Computed values

| Crystal | Space group | Case | Method | Surface energy [J/m2] |
|---|---|---|---|---|
| ordered Cd₀.₂Hg₀.₈S₀.₂Se₀.₈(100) | I4̄m2 | thickness t = 6.4 Å | r2SCAN | 0.26 |